Relaxed structures from a DFT study of an O vacancy near the interface of orthorhombic HfO2(100) on amorphous SiO2

They can include metastable forms and reference structures, such as a clean host or a free molecule. Learned potentials proposed many of the starting structures, and made any amorphous part.

A reaction's end (HHf50O173Si37, charge +1), relaxed in r2SCAN:
261
Lattice="11.2608 0 0 0.0512 11.2991 0 0 0 25.829" pbc="T T T"
O 11.154 10.227 0.025
O 6.705 1.069 0.133
O 2.859 6.012 0.156
O 4.923 7.644 0.203
O 9.268 1.893 0.293
O 0.325 6.752 0.319
O 7.227 8.835 0.264
O 4.846 4.123 0.425
O 2.443 10.912 0.386
Hf 2.412 1.832 0.932
Hf 9.072 4.101 0.934
Hf 1.08 4.943 0.928
Hf 3.538 9.282 1.067
Hf 11.249 8.571 1.166
Hf 6.805 10.681 1.242
Hf 5.881 2.775 1.344
Hf 4.614 5.872 1.26
Hf 10.429 0.604 1.422
Hf 8.194 7.37 1.391
O 8.756 10.688 1.747
O 4.229 1.572 1.781
O 10.866 3.669 1.828
O 6.55 6.166 1.861
O 1.847 8.407 1.886
O 0.955 1.077 2.446
O 7.681 3.303 2.408
O 2.027 3.383 2.425
O 5.329 10.041 2.4
O 9.898 7.888 2.54
O 8.863 5.573 2.56
O 4.156 7.871 2.631
O 6.476 0.998 2.718
O 3.244 5.554 2.658
O 11.003 10.178 2.663
O 0.733 6.083 2.938
O 5.305 3.947 3.046
O 7.487 8.603 2.997
O 3.026 10.653 3.03
O 9.774 1.599 3.115
Hf 4.606 0.494 3.589
Hf 0.272 2.828 3.589
Hf 7.037 5.077 3.622
Hf 2.421 7.279 3.588
Hf 9.243 9.647 3.69
Hf 5.637 8.542 3.945
Hf 7.929 1.793 4
Hf 3.432 4.038 3.994
Hf 10.273 6.262 3.99
Hf 1.266 10.821 3.961
O 3.484 1.933 4.458
O 10.301 4.2 4.503
O 5.803 6.476 4.467
O 1.251 8.729 4.49
O 8.069 11.033 4.535
O 0.516 1.273 5.015
O 7.277 3.537 5.04
O 9.533 8.06 5.032
O 5.046 10.301 5.026
O 2.748 5.786 5.103
O 1.672 3.522 5.197
O 8.437 5.789 5.183
O 3.924 8.032 5.227
O 10.671 10.325 5.239
O 6.155 1.273 5.304
O 4.652 4.216 5.726
O 0.174 6.486 5.716
O 6.912 8.774 5.684
O 2.443 11.017 5.736
O 9.132 2.001 5.752
Hf 2.296 1.782 6.24
Hf 4.565 6.302 6.247
Hf 0.077 8.578 6.229
Hf 9.077 4.057 6.257
Hf 6.834 10.835 6.264
Hf 10.335 0.614 6.577
Hf 5.85 2.845 6.635
Hf 1.378 5.099 6.623
Hf 8.088 7.379 6.561
Hf 3.638 9.607 6.576
O 6.405 6.17 7.09
O 1.92 8.482 7.112
O 4.116 1.682 7.177
O 10.908 3.944 7.152
O 8.647 10.785 7.175
O 0.846 1.108 7.585
O 9.873 7.897 7.604
O 7.607 3.406 7.676
O 3.163 5.623 7.68
O 5.386 10.189 7.675
O 8.753 5.635 7.801
O 4.295 7.925 7.82
O 11.004 10.145 7.787
O 6.514 1.108 7.948
O 2.01 3.357 7.887
O 0.794 6.204 8.338
O 7.499 8.525 8.297
O 9.748 1.735 8.404
O 5.238 3.905 8.42
O 3.08 10.697 8.409
Hf 2.522 7.399 8.838
Hf 9.2 9.689 8.837
Hf 4.688 0.605 8.88
Hf 0.211 2.853 8.899
Hf 6.914 5.164 8.865
Hf 10.202 6.353 9.111
Hf 1.202 10.762 9.124
Hf 7.946 1.89 9.308
Hf 3.419 4.011 9.319
Hf 5.684 8.698 9.262
O 1.199 8.7 9.63
O 5.686 6.567 9.658
O 10.275 4.277 9.799
O 3.448 1.903 9.926
O 0.575 1.195 10.092
O 2.731 5.818 10.236
O 9.587 8.082 10.17
O 8.404 5.895 10.337
O 10.623 10.297 10.317
O 7.287 3.694 10.395
O 5.295 10.515 10.44
O 6.01 1.663 10.452
O 3.894 8.209 10.478
O 1.593 3.521 10.582
O 7.067 8.766 10.838
H 5.812 0.81 10.87
O 11.243 6.503 11.004
O 4.638 4.295 11.052
O 2.187 10.787 11.094
O 9.053 2.158 11.157
Hf 9.036 4.211 11.446
Hf 4.44 6.41 11.386
Hf 0.135 8.608 11.4
Hf 2.133 1.535 11.466
Hf 9.934 0.387 11.63
Hf 8.307 7.412 11.713
Hf 1.249 5.243 11.824
Hf 5.889 3.088 12.124
O 6.385 6.383 12.136
Hf 6.749 10.284 12.149
O 1.834 8.182 12.259
Hf 3.265 9.532 12.348
O 10.823 3.962 12.479
O 0.274 1.46 12.584
O 8.473 10.981 12.624
O 3.038 5.787 12.806
O 9.835 8.141 12.839
O 3.416 0.899 12.91
O 6.028 1.164 12.929
O 8.792 5.77 12.943
O 10.984 10.236 12.887
O 4.594 7.762 13.098
O 1.901 3.254 13.221
O 7.397 3.838 13.275
O 7.162 8.512 13.322
Si 0.283 2.848 13.386
O 5.08 10.281 13.359
Si 6.093 7.307 13.487
O 4.519 3.332 13.59
O 0.813 5.828 13.737
Si 4.752 0.553 13.766
Si 10.299 9.232 13.982
Si 7.831 5.188 14.14
O 2.583 9.864 14.175
Si 2.29 6.108 14.287
Si 3.131 3.483 14.373
O 6.605 6.219 14.597
O 11.011 2.692 14.848
O 0.269 8.624 14.816
O 2.891 4.871 15.146
O 9.148 9.562 15.077
O 2.554 7.423 15.159
Si 1.828 8.877 15.186
O 4.797 0.797 15.376
O 2.807 2.336 15.469
O 8.698 4.987 15.473
O 0.363 0.286 15.944
Si 11.018 1.761 16.171
Si 4.074 1.885 16.372
O 9.48 7.35 16.432
O 9.456 1.581 16.543
O 4.971 3.242 16.543
Si 9.162 8.937 16.598
Si 9.399 5.768 16.728
O 1.755 9.478 16.702
O 10.796 5.013 17.042
Si 0.547 10.464 17.135
O 7.439 3.103 17.243
O 0.545 2.613 17.293
O 7.731 9.139 17.38
O 10.384 9.689 17.366
Si 6.001 3.627 17.735
Si 8.632 2.184 17.794
O 3.672 1.406 17.867
Si 11.044 3.793 18.101
O 8.617 5.562 18.108
O 6.077 5.195 18.151
O 0.837 0 18.478
O 7.992 0.961 18.615
O 9.673 3.092 18.653
Si 7.04 8.909 18.864
O 5.556 2.77 19.028
Si 7.329 5.821 19.014
O 5.423 9.026 19.137
Si 4.257 1.862 19.334
O 0.669 4.282 19.331
O 7.324 7.393 19.297
O 1.235 6.874 19.656
Si 8.391 0.108 19.924
O 7.742 9.96 19.869
Si 0.307 10.93 19.943
O 0.512 9.348 20.048
O 10.019 11.263 20.012
O 4.737 0.552 20.121
O 3.289 2.667 20.373
O 7.469 5.065 20.427
Si 1.144 5.411 20.351
O 3.049 8.701 20.371
Si 1.514 8.209 20.538
Si 4.656 8.76 20.565
O 2.617 5.105 20.909
O 0.973 0.456 21.112
O 7.948 0.94 21.209
O 5.072 4.381 21.171
O 5.168 7.411 21.308
Si 3.565 3.917 21.406
O 0.161 5.49 21.64
Si 4.688 0.165 21.698
Si 6.567 4.625 21.691
O 5.042 9.891 21.666
O 1.052 7.913 22.069
O 3.256 0.436 22.334
O 7.182 3.267 22.284
Si 7.22 1.669 22.412
Si 1.687 0.666 22.528
O 5.743 1.035 22.557
O 6.475 5.774 22.833
Si 0.431 6.595 22.799
Si 5.439 7.021 22.86
O 3.389 3.679 23.007
O 1.4 2.143 23.128
O 4.056 6.696 23.619
O 1.236 10.884 23.64
O 10.332 6.75 23.651
O 6.15 8.227 23.708
O 8.098 1.392 23.752
O 1.587 6.188 23.841
Si 2.527 2.846 24.101
Si 2.793 6.946 24.63
O 3.326 1.732 24.938
O 2.618 8.473 25.142
Si 7.904 1.91 25.242
Si 10.131 6.421 25.236
Si 5.858 8.678 25.211
Si 1.145 11.064 25.224
O 1.882 3.569 25.466
O 10.629 4.767 25.488
O 7.409 3.409 25.604
O 5.186 10.101 25.609
O 0.59 1.233 25.751
O 8.589 5.875 25.791
O 9.634 7.972 25.826

A reaction's end (HHf50O173Si37, charge +1), relaxed in HSE06:
261
Lattice="11.2608 0 0 0.0512 11.2991 0 0 0 25.829" pbc="T T T"
O 9.639 7.966 0.008
O 11.158 10.223 0.037
O 6.712 1.071 0.153
O 2.866 6.01 0.152
O 4.935 7.644 0.208
O 9.268 1.902 0.296
O 0.331 6.755 0.322
O 7.234 8.839 0.265
O 4.859 4.134 0.44
O 2.44 10.913 0.384
Hf 2.402 1.829 0.938
Hf 9.075 4.105 0.945
Hf 1.082 4.949 0.941
Hf 3.54 9.282 1.064
Hf 11.249 8.567 1.177
Hf 4.613 5.877 1.268
Hf 6.803 10.677 1.254
Hf 10.42 0.602 1.429
Hf 5.88 2.78 1.358
Hf 8.191 7.37 1.394
O 4.22 1.591 1.793
O 10.864 3.692 1.849
O 8.754 10.699 1.757
O 6.547 6.175 1.879
O 1.85 8.42 1.893
O 7.673 3.312 2.425
O 2.015 3.383 2.439
O 5.314 10.049 2.402
O 0.939 1.084 2.455
O 9.887 7.894 2.546
O 8.854 5.58 2.571
O 4.153 7.871 2.628
O 6.465 1.005 2.727
O 3.231 5.556 2.658
O 10.996 10.18 2.668
O 0.728 6.107 2.943
O 7.479 8.626 2.986
O 3.016 10.674 3.031
O 9.769 1.611 3.118
O 5.3 3.961 3.055
Hf 4.59 0.5 3.59
Hf 0.264 2.825 3.601
Hf 7.027 5.079 3.63
Hf 2.419 7.282 3.589
Hf 9.237 9.648 3.693
Hf 5.629 8.547 3.945
Hf 7.921 1.797 4.012
Hf 3.422 4.04 4.002
Hf 10.267 6.265 3.995
Hf 1.258 10.829 3.968
O 3.486 1.946 4.476
O 10.308 4.211 4.524
O 5.805 6.49 4.48
O 1.256 8.738 4.496
O 8.073 11.045 4.535
O 0.513 1.275 5.031
O 9.536 8.059 5.036
O 5.048 10.308 5.02
O 7.279 3.545 5.061
O 2.742 5.791 5.108
O 1.674 3.522 5.217
O 8.436 5.79 5.185
O 3.926 8.043 5.229
O 10.671 10.326 5.239
O 6.162 1.283 5.316
O 4.65 4.234 5.725
O 0.17 6.493 5.722
O 6.92 8.782 5.67
O 2.445 11.03 5.727
O 9.13 2.01 5.762
Hf 4.55 6.31 6.249
Hf 0.091 8.578 6.221
Hf 2.297 1.778 6.261
Hf 9.078 4.061 6.26
Hf 6.827 10.834 6.253
Hf 8.074 7.373 6.548
Hf 10.326 0.613 6.589
Hf 5.831 2.859 6.642
Hf 1.363 5.097 6.638
Hf 3.636 9.623 6.588
O 6.396 6.183 7.096
O 1.919 8.498 7.122
O 4.116 1.721 7.192
O 10.896 3.94 7.176
O 8.642 10.772 7.171
O 0.826 1.124 7.608
O 9.859 7.924 7.613
O 5.392 10.194 7.648
O 7.618 3.414 7.713
O 3.145 5.63 7.679
O 8.748 5.654 7.8
O 4.265 7.932 7.828
O 11.021 10.145 7.772
O 1.988 3.361 7.916
O 6.506 1.14 7.958
O 0.772 6.23 8.334
O 7.499 8.506 8.295
O 9.733 1.696 8.431
O 5.251 3.927 8.419
O 3.064 10.766 8.37
Hf 2.497 7.394 8.849
Hf 9.231 9.61 8.777
Hf 4.724 0.615 8.926
Hf 0.185 2.854 8.925
Hf 6.921 5.198 8.878
Hf 1.218 10.782 9.128
Hf 10.181 6.353 9.152
Hf 7.894 1.961 9.291
Hf 3.423 4.013 9.322
Hf 5.678 8.665 9.256
O 1.194 8.742 9.634
O 5.686 6.58 9.662
H 8.184 11.212 9.714
O 10.276 4.311 9.808
O 3.55 1.936 9.986
O 0.587 1.201 10.143
O 2.73 5.798 10.231
O 9.579 8.098 10.187
O 5.118 10.418 10.259
O 10.568 10.355 10.288
O 7.275 3.689 10.386
O 8.384 5.929 10.363
O 3.862 8.154 10.492
O 6.248 1.381 10.606
O 1.61 3.51 10.594
O 7.031 8.966 10.87
O 4.652 4.28 11.036
O 11.271 6.528 10.992
O 9.128 2.169 11.085
O 2.232 10.817 11.106
Hf 4.448 6.374 11.405
Hf 0.106 8.622 11.393
Hf 2.189 1.559 11.497
Hf 9.012 4.247 11.469
Hf 10.1 0.463 11.654
Hf 6.618 10.881 11.711
Hf 1.248 5.25 11.831
Hf 8.209 7.537 11.782
Hf 5.902 3.024 12.091
O 6.371 6.376 12.112
O 1.793 8.201 12.258
Hf 3.311 9.453 12.284
O 8.46 11.063 12.294
O 10.827 3.966 12.481
O 0.356 1.493 12.659
O 3.019 5.808 12.801
O 9.859 8.163 12.838
O 3.467 1.021 12.942
O 8.764 5.793 12.936
O 10.957 10.284 12.9
O 6.069 1.245 13.126
O 4.603 7.737 13.111
O 5.131 10.355 13.102
O 1.924 3.318 13.239
O 7.453 3.805 13.184
Si 0.32 2.906 13.426
Si 6.091 7.245 13.519
O 7.255 8.313 13.452
O 4.561 3.416 13.564
Si 4.756 0.522 13.793
O 0.818 5.823 13.75
Si 10.31 9.244 13.986
Si 7.807 5.16 14.106
O 2.688 9.851 14.137
Si 2.292 6.119 14.295
Si 3.191 3.523 14.368
O 6.486 6.039 14.565
O 0.312 8.685 14.793
O 11.008 2.721 14.867
O 9.173 9.595 15.077
O 2.928 4.901 15.152
O 2.553 7.439 15.157
Si 1.878 8.914 15.155
O 4.729 0.68 15.41
O 2.843 2.36 15.44
O 8.683 4.99 15.442
O 0.368 0.317 15.953
Si 11.02 1.785 16.187
Si 4.064 1.843 16.363
O 9.475 7.358 16.402
O 5.009 3.167 16.511
O 9.464 1.593 16.568
Si 9.176 8.945 16.586
Si 9.377 5.775 16.694
O 1.796 9.53 16.664
O 10.771 5.024 17.032
Si 0.565 10.475 17.12
O 0.544 2.641 17.305
O 7.446 3.093 17.269
O 10.417 9.674 17.346
O 7.754 9.153 17.38
Si 5.994 3.601 17.72
Si 8.643 2.189 17.821
O 3.634 1.412 17.864
Si 11.034 3.822 18.101
O 6.051 5.173 18.119
O 8.583 5.576 18.066
O 0.894 11.294 18.475
O 8.013 0.971 18.652
O 9.677 3.114 18.666
Si 7.047 8.916 18.853
O 5.522 2.768 19.015
Si 7.297 5.817 18.973
O 5.436 9.059 19.144
Si 4.222 1.867 19.325
O 0.659 4.322 19.323
O 7.285 7.387 19.257
O 1.262 6.889 19.663
Si 8.41 0.095 19.943
O 7.77 9.945 19.866
Si 0.322 10.929 19.942
O 0.529 9.351 20.048
O 10.037 11.259 20.024
O 4.691 0.559 20.117
O 3.268 2.674 20.372
O 7.437 5.071 20.39
Si 1.151 5.43 20.353
O 3.063 8.718 20.383
Si 1.532 8.221 20.545
Si 4.669 8.786 20.57
O 2.618 5.105 20.909
O 0.987 0.449 21.115
O 7.966 0.899 21.244
O 5.064 4.357 21.197
O 5.176 7.438 21.315
Si 3.552 3.912 21.411
O 0.169 5.513 21.641
Si 4.677 0.186 21.694
Si 6.567 4.625 21.671
O 5.051 9.917 21.668
O 1.055 7.93 22.071
O 7.215 3.273 22.243
O 3.255 0.441 22.355
Si 7.225 1.678 22.405
Si 1.684 0.661 22.537
O 5.736 1.074 22.527
O 6.484 5.779 22.809
Si 0.439 6.613 22.802
Si 5.452 7.027 22.857
O 3.354 3.673 23.008
O 1.381 2.131 23.144
O 4.076 6.699 23.625
O 1.23 10.88 23.648
O 10.343 6.751 23.662
O 6.162 8.224 23.715
O 8.076 1.412 23.762
O 1.6 6.212 23.837
Si 2.505 2.842 24.108
Si 2.811 6.949 24.631
O 3.31 1.738 24.948
O 2.641 8.471 25.149
Si 10.139 6.421 25.246
Si 5.867 8.677 25.214
Si 1.14 11.063 25.23
Si 7.9 1.917 25.255
O 1.869 3.564 25.478
O 10.63 4.774 25.506
O 7.407 3.411 25.626
O 5.197 10.097 25.617
O 0.583 1.226 25.762
O 8.597 5.877 25.803

A reaction's end (HHf50O173Si37, charge +1), relaxed in HSE06:
261
Lattice="11.2608 0 0 0.0512 11.2991 0 0 0 25.829" pbc="T T T"
O 9.639 7.966 0.012
O 11.161 10.219 0.043
O 6.71 1.071 0.152
O 2.867 6.008 0.151
O 4.935 7.641 0.212
O 9.267 1.901 0.298
O 0.333 6.757 0.324
O 7.233 8.839 0.267
O 4.858 4.135 0.436
O 2.442 10.914 0.39
Hf 2.399 1.828 0.94
Hf 9.073 4.107 0.948
Hf 1.083 4.949 0.944
Hf 3.541 9.28 1.07
Hf 11.245 8.564 1.187
Hf 4.611 5.873 1.274
Hf 6.799 10.678 1.256
Hf 10.418 0.6 1.432
Hf 5.877 2.781 1.357
Hf 8.188 7.37 1.397
O 4.218 1.592 1.794
O 8.749 10.699 1.762
O 10.862 3.694 1.851
O 6.545 6.177 1.881
O 1.847 8.422 1.897
O 7.668 3.313 2.424
O 2.011 3.382 2.437
O 5.309 10.05 2.403
O 0.935 1.083 2.457
O 8.849 5.581 2.575
O 4.149 7.871 2.636
O 9.88 7.895 2.553
O 6.463 1.004 2.728
O 3.217 5.558 2.656
O 10.989 10.18 2.676
O 0.719 6.112 2.948
O 5.292 3.972 3.048
O 7.473 8.628 2.991
O 3.01 10.674 3.038
O 9.765 1.612 3.119
Hf 4.586 0.501 3.594
Hf 0.257 2.826 3.603
Hf 7.025 5.081 3.633
Hf 2.411 7.286 3.596
Hf 9.231 9.648 3.701
Hf 7.918 1.795 4.013
Hf 3.416 4.042 4.002
Hf 10.261 6.265 4.003
Hf 5.626 8.548 3.951
Hf 1.252 10.825 3.974
O 3.478 1.949 4.474
O 10.301 4.21 4.526
O 5.802 6.491 4.484
O 1.245 8.739 4.506
O 8.07 11.045 4.547
O 0.505 1.274 5.035
O 9.528 8.06 5.044
O 5.042 10.307 5.021
O 7.275 3.542 5.053
O 2.736 5.79 5.109
O 1.665 3.524 5.214
O 8.428 5.792 5.195
O 3.921 8.039 5.235
O 6.152 1.284 5.313
O 10.661 10.327 5.256
O 4.65 4.236 5.722
O 0.161 6.495 5.728
O 6.917 8.784 5.683
O 2.44 11.032 5.729
O 9.123 2.006 5.768
Hf 4.551 6.304 6.249
Hf 0.069 8.58 6.242
Hf 2.285 1.78 6.257
Hf 9.063 4.058 6.269
Hf 6.818 10.84 6.262
Hf 10.316 0.612 6.604
Hf 5.837 2.859 6.643
Hf 1.353 5.098 6.636
Hf 8.075 7.378 6.564
Hf 3.625 9.621 6.587
O 6.39 6.188 7.108
O 1.907 8.499 7.127
O 4.107 1.723 7.184
O 10.887 3.939 7.179
O 8.623 10.788 7.205
O 0.822 1.124 7.615
O 9.848 7.922 7.627
O 5.377 10.193 7.643
O 7.602 3.418 7.7
O 3.137 5.628 7.679
O 8.74 5.65 7.809
O 4.26 7.931 7.834
O 10.995 10.152 7.799
O 1.978 3.364 7.909
O 6.499 1.14 7.953
O 0.762 6.223 8.338
O 7.491 8.509 8.32
O 9.729 1.706 8.448
O 5.235 3.926 8.419
O 3.053 10.761 8.365
Hf 2.492 7.385 8.846
Hf 9.187 9.661 8.839
Hf 4.707 0.629 8.899
Hf 0.176 2.858 8.923
Hf 6.917 5.176 8.878
Hf 1.21 10.774 9.127
Hf 10.166 6.36 9.151
Hf 7.899 1.899 9.342
Hf 3.409 4.013 9.314
Hf 5.675 8.655 9.25
O 1.203 8.73 9.638
O 5.683 6.574 9.67
O 10.258 4.299 9.818
O 3.501 1.929 9.957
O 0.539 1.186 10.152
O 2.722 5.798 10.235
O 9.562 8.098 10.204
O 5.107 10.419 10.243
O 10.604 10.312 10.313
O 7.27 3.678 10.399
O 8.372 5.927 10.369
O 3.862 8.154 10.502
O 6.153 1.42 10.57
O 1.591 3.507 10.591
O 7.011 8.965 10.914
O 4.633 4.279 11.032
O 11.27 6.52 10.988
O 2.234 10.815 11.102
O 9.081 2.167 11.169
Hf 4.445 6.374 11.407
Hf 0.116 8.597 11.388
Hf 2.174 1.551 11.488
Hf 8.999 4.25 11.481
Hf 10.066 0.449 11.598
Hf 6.615 10.929 11.569
Hf 1.245 5.243 11.832
Hf 8.203 7.522 11.792
Hf 5.888 3.045 12.086
O 6.366 6.366 12.125
O 1.796 8.206 12.275
Hf 3.324 9.453 12.275
O 10.819 3.974 12.487
O 0.317 1.488 12.622
O 8.42 11.081 12.647
O 3.019 5.797 12.806
O 3.474 1.026 12.919
O 8.756 5.79 12.947
O 9.873 8.138 12.851
O 10.917 10.291 12.894
O 5.147 10.358 13.047
O 6.085 1.244 13.079
O 4.604 7.735 13.12
O 1.908 3.296 13.237
O 7.441 3.804 13.201
Si 0.3 2.89 13.409
Si 6.088 7.237 13.533
O 7.271 8.286 13.487
O 4.549 3.414 13.564
H 8.387 10.869 13.593
Si 4.774 0.517 13.748
O 0.816 5.832 13.75
Si 10.349 9.216 13.983
Si 7.795 5.155 14.116
O 2.716 9.848 14.143
Si 2.292 6.111 14.297
Si 3.176 3.508 14.364
O 6.471 6.026 14.579
O 0.343 8.685 14.802
O 10.995 2.698 14.855
O 9.193 9.619 15.056
O 2.905 4.881 15.154
O 2.57 7.427 15.163
Si 1.913 8.91 15.162
O 4.76 0.68 15.369
O 2.848 2.336 15.434
O 8.683 4.991 15.445
O 0.385 0.315 15.953
Si 11.027 1.78 16.184
Si 4.087 1.828 16.338
O 9.472 7.37 16.374
O 5.021 3.16 16.488
O 9.473 1.573 16.572
Si 9.181 8.955 16.578
Si 9.382 5.786 16.684
O 1.817 9.528 16.669
O 10.779 5.041 17.022
Si 0.584 10.473 17.119
O 7.456 3.092 17.249
O 0.547 2.651 17.292
O 10.429 9.675 17.33
O 7.757 9.17 17.364
Si 6.001 3.602 17.697
O 3.665 1.394 17.842
Si 8.648 2.192 17.815
Si 11.04 3.834 18.089
O 6.061 5.175 18.09
O 8.595 5.596 18.061
O 0.906 11.292 18.475
O 9.68 3.126 18.65
O 8.008 0.986 18.656
Si 7.044 8.928 18.84
O 5.528 2.776 18.996
Si 7.297 5.824 18.955
O 5.434 9.073 19.14
O 7.275 7.395 19.231
Si 4.234 1.866 19.307
O 0.659 4.331 19.315
O 1.272 6.894 19.663
Si 8.412 0.101 19.94
O 7.775 9.949 19.851
Si 0.324 10.928 19.94
O 0.524 9.349 20.043
O 10.04 11.267 20.004
O 4.708 0.566 20.11
O 3.272 2.673 20.347
O 7.43 5.081 20.373
Si 1.155 5.434 20.35
O 3.063 8.732 20.384
Si 1.533 8.226 20.546
Si 4.67 8.797 20.569
O 2.62 5.1 20.902
O 0.981 0.442 21.121
O 7.972 0.891 21.249
O 5.066 4.347 21.19
O 5.175 7.448 21.312
Si 3.552 3.903 21.4
O 0.173 5.518 21.638
Si 4.681 0.198 21.689
Si 6.568 4.628 21.659
O 5.056 9.928 21.665
O 1.054 7.935 22.07
O 7.229 3.278 22.224
O 3.255 0.451 22.342
Si 7.23 1.685 22.402
Si 1.684 0.659 22.54
O 5.737 1.089 22.522
O 6.484 5.782 22.795
Si 0.44 6.616 22.803
Si 5.451 7.03 22.854
O 3.35 3.661 22.996
O 1.375 2.127 23.145
O 4.077 6.698 23.622
O 10.345 6.752 23.664
O 6.161 8.224 23.717
O 1.24 10.876 23.653
O 8.076 1.42 23.761
O 1.603 6.215 23.835
Si 2.502 2.841 24.107
Si 2.814 6.95 24.633
O 3.306 1.737 24.947
Si 10.139 6.422 25.249
O 2.645 8.471 25.151
Si 5.865 8.675 25.218
Si 1.143 11.059 25.235
Si 7.899 1.918 25.257
O 1.867 3.565 25.476
O 10.63 4.776 25.508
O 7.407 3.413 25.626
O 5.195 10.094 25.619
O 0.582 1.223 25.763
O 8.596 5.878 25.805
